DFT results

Q: What does GFN1-xTB (tight binding) give for NbMoSe₃S (P3m1) (-1.5% biaxial strain in the (0001) plane)?
A: The calculated band gap is 0.00 eV.